the reaction CH3CH(CH3)OH* → CH3CH(CH3)O* + H* on Ru(0001) precovered with 2.0 CH2CHCHCH2 per nm², 1.02 nm² cell | optB88-vdW//rev-vdW-DF2 (remark: the same calculation in rev-vdW-DF2 missed its lab check on clean surfaces' barriers; any barrier to entering the layer is left out) | TS energy vs. gas-phase reactant: -0.27 eV